hexagonal La₂O₃ (space group P3̄m1, No. 164), Hf_La–F_O center, S = 1/2 center of charge -1 and roughly C1 symmetry, on the O site coordinated by 6 La at 2.73 Å on average
functional: DD-PBE0 on HSE06 geometries
remark: the cell is far too small for this state
net spin on all the F atoms: 0.00 electrons
net spin on all the Hf atoms: 0.00 electrons
net spin on all the La atoms: 0.55 electrons
net spin on all the O atoms: 0.45 electrons

zincblende Si₀.₅Ge₀.₅, Oᵢ–Fᵢ center, ordered alloy, charge state 0, S = 1/2, approximately Cs symmetry
functional: hybrid DFT (HSE06)
remark: this charge is never the stable one; sensitive to the k-mesh
net spin on all the F atoms: 0.01 electrons
net spin on all the Ge atoms: 0.62 electrons
net spin on all the O atoms: 0.05 electrons
net spin on all the Si atoms: 0.32 electrons

HfSiO4 (space group I41/amd), F on O's site next to a vacancy of O, charge -2, spin 1/2, about Cs symmetry
functional: PBEsol on HSE06 geometries
net spin on all the F atoms: 0.00 electrons
net spin on all the Hf atoms: 0.46 electrons
net spin on all the O atoms: 0.29 electrons
net spin on all the Si atoms: 0.24 electrons

monoclinic ZrO2 (space group P21/c), Nb on Zr's site next to interstitial F, charge -2, spin 1, about C1 symmetry
functional: PBEsol on HSE06 geometries
net spin on all the F atoms: 0.01 electrons
net spin on all the Nb atoms: 1.24 electrons
net spin on all the O atoms: 0.47 electrons
net spin on all the Zr atoms: 0.29 electrons